{"formula": "Ca2Zn2Bi3", "sg": "P-1", "case": "neutral calcium antisite on the zinc site (site 2 of 2), 28-atom supercell", "xc": "DFT-PBEsol", "density of states within about 0.4 eV of the Fermi level [states/eV per atom]": 0.159}
{"formula": "Y2TeSe", "sg": "P4mm", "case": "(110) surface, 5.8 Å film", "xc": "WC", "remark": "doubtful: it includes the strain energy of another functional's geometry", "surface energy [J/m2]": 0.41}
{"formula": "Cu2HgI4", "sg": "P-42m", "case": "Br substituting for I, 1 in 16", "xc": "DFT-r2SCAN", "lattice constant a [Å]": 6.075, "lattice constant c [Å]": 6.312, "mean distance from the doped site to its 3 nearest neighbours [Å]": 2.575, "change in volume per atom [%]": -1.025}
{"formula": "In2NAs", "sg": "P1", "case": "neutral arsenic vacancy (site 1 of 3), 24-site supercell, all Δμ = 0 relative to the elemental phases", "xc": "PET-OMat-S+D3(BJ) (machine-learned potential)", "formation energy [eV]": 1.02}
{"formula": "Mg3AlSc2Cd2", "sg": "Immm", "xc": "PET-OMAD-S (machine-learned potential)", "formation energy [eV/atom]": -0.22}
{"formula": "Au3In4Sb2", "sg": "P3m1", "case": "neutral In interstitial, 36-atom cell, from the pure elements", "xc": "DFT-HSE06", "remark": "doubtful: it includes the strain energy of another functional's geometry", "formation energy [eV]": 1.59}
{"formula": "HfW2TiO8", "sg": "Imm2", "case": "neutral hafnium antisite on the tungsten site (site 1 of 2), 36-site supercell, all Δμ = 0 relative to the elemental phases", "xc": "DFT-HSE06", "remark": "doubtful: it includes the strain energy of another functional's geometry", "formation energy [eV]": -5.86}
{"formula": "MgCd2Zn3Se6", "sg": "P3m1", "case": "neutral Mg-on-Cd antisite (site 1 of 2), 36-atom cell, from the pure elements", "xc": "DFT-HSE06", "remark": "doubtful: it includes the strain energy of another functional's geometry", "formation energy [eV]": -1.42}
{"formula": "SrPdAl3", "case": "(100) surface slab, about 13 Å thick, with gallium in place of the outermost aluminum", "xc": "DFT-HSE06", "calculated band gap [eV]": 0.00}
{"formula": "Ca4AlSn3", "sg": "C2/c", "case": "Sc substituting for Ca, 1 in 16", "xc": "DFT-PBEsol", "density of states within about 0.4 eV of the Fermi level [states/eV per atom]": 0.360}
{"formula": "Rb3RhH6", "sg": "Fm-3m", "case": "(110) face, slab thickness = 12.2 Å", "xc": "HISS", "ionization potential [eV]": 5.06}
{"formula": "Nb4Mo3Rh", "sg": "Pmmm", "case": "scandium incorporated on the niobium sublattice (next to 4 Mo and 4 Rh), 1 out of 16", "xc": "DFT-HSE06", "substitution energy [eV]": -0.18}
{"formula": "M'-YTaO4", "case": "calcium incorporated on the tantalum sublattice, 1 out of 4", "xc": "r²SCAN+D3(BJ)-ATM", "substitution energy [eV]": 8.41}
{"formula": "Sc2PdAg", "sg": "P4/mmm", "case": "(110) face, slab thickness = 7.0 Å", "xc": "DFT-HSE06", "remark": "doubtful: it includes the strain energy of another functional's geometry", "surface energy [J/m2]": 1.24}
{"formula": "SiSTe", "sg": "P21/c", "case": "free-standing 2D crystal, 1L", "xc": "vdW-DF-cx", "ionization potential [eV]": 5.46}
{"formula": "Rb2ThSnS4", "sg": "P2/m", "case": "sodium incorporated on the rubidium sublattice (site 2 of 2), 1 out of 8", "xc": "DFT-HSE06", "substitution energy [eV]": 0.54}
{"formula": "Nb2WCN2", "sg": "P-6m2", "case": "neutral niobium vacancy, 24-atom supercell", "xc": "DFT-PBEsol", "density of states within about 0.4 eV of the Fermi level [states/eV per atom]": 0.246}
{"formula": "HfSnSe4", "sg": "P21/m", "case": "free-standing 2D crystal, 2L", "xc": "HSEsol", "calculated band gap [eV]": 1.26}
{"formula": "HfZrBiSb", "case": "(11-20) surface slab, about 10 Å thick, with arsenic in place of the outermost bismuth", "xc": "optB88-vdW", "density of states within about 0.2 eV of the Fermi level [states/eV per atom]": 0.721}
{"formula": "Hf4RhPd", "sg": "Cmmm", "xc": "DFT-r2SCAN", "density of states within about 0.2 eV of the Fermi level [states/eV per atom]": 0.588}
{"formula": "Zr3NbCu2", "sg": "P4/mmm", "case": "Ta substituting for Nb, 1 in 4", "xc": "DFT-r2SCAN", "remark": "doubtful: the k-mesh, or the interpolation on it, may be too coarse", "density of states within about 0.4 eV of the Fermi level [states/eV per atom]": 1.058}
{"formula": "Ti2Ag", "sg": "I4/mmm", "case": "tungsten incorporated on the silver sublattice, 1 out of 9", "xc": "DFT-PBEsol", "substitution energy [eV]": 0.92}
{"formula": "SrMg2Rh2", "sg": "I4/mmm", "case": "aluminum incorporated on the magnesium sublattice, 1 out of 10", "xc": "DFT-HSE06", "density of states within about 0.4 eV of the Fermi level [states/eV per atom]": 0.285}
{"formula": "Ti2BN", "sg": "Cmcm", "case": "neutral boron antisite on the nitrogen site, 32-site supercell, all Δμ = 0 relative to the elemental phases", "xc": "PET-MAD-S 1.6 (machine-learned potential)", "formation energy [eV]": 2.75}
{"formula": "Al2NAs", "sg": "Pmn21", "xc": "AM05", "density of states within about 0.4 eV of the Fermi level [states/eV per atom]": 0.107}
{"formula": "Cd6SSe2Te3", "sg": "Pmm2", "case": "arsenic incorporated on the selenium sublattice, 1 out of 4", "xc": "DFT-r2SCAN", "remark": "doubtful: the moment doesn't fit the electron count, so bands are partly filled on this k-mesh", "net spin moment of the cell [μB]": 0.556, "largest spin moment on one atom [μB]": 0.179}
{"formula": "AgAl6", "sg": "I4/mmm", "xc": "MACE-MPA-0 (machine-learned potential)", "formation energy [eV/atom]": -0.01}
{"formula": "SnMoO4", "sg": "I41md", "case": "tantalum incorporated on the molybdenum sublattice, 1 out of 4", "xc": "DFT-r2SCAN", "remark": "not the ground state", "spin polarisation near the Fermi level [%]": 87.61, "net spin moment of the cell [μB]": 6.995, "largest spin moment on one atom [μB]": 1.668}
{"formula": "Nb2ZnAl3", "sg": "P63/mmc", "case": "(10-10) face, slab thickness = 4.4 Å", "xc": "DFT-PBEsol", "surface energy [J/m2]": 2.06}
{"formula": "Pd2In", "sg": "Pnma", "case": "(001) face, slab thickness = 4.1 Å", "xc": "HSE12s", "remark": "doubtful: it includes the strain energy of another functional's geometry", "surface energy [J/m2]": 1.29}
{"formula": "Ca3ZnO", "sg": "R-3m", "case": "Al substituting for Zn, 1 in 7", "xc": "PET-OMat-S (machine-learned potential)", "substitution energy [eV]": -0.24}
{"formula": "SnTe3", "sg": "P4/nmm", "case": "(100) face, slab thickness = 11.0 Å", "xc": "PBEsol+D3", "remark": "doubtful: it includes the strain energy of another functional's geometry", "surface energy [J/m2]": 0.59}